r²SCAN predicts that ordered Ga0.25Al0.75 (Pmmm) has a mean atoms-in-molecules (AIM) charge on Ga of -0.70 e and a mean atoms-in-molecules (AIM) charge on Al of 0.23 e.
r²SCAN gives Ag2 Cu1 Ga8 (Immm) an ε2 at 0.5 eV excluding the intraband (Drude) term of 111, an ε2 at 0.75 eV excluding the intraband (Drude) term of 101, an ε2 at 1 eV excluding the intraband (Drude) term of 85, an ε2 at 1.25 eV excluding the intraband (Drude) term of 61, an ε2 at 1.5 eV excluding the intraband (Drude) term of 49 and an ε2 at 2 eV excluding the intraband (Drude) term of 28.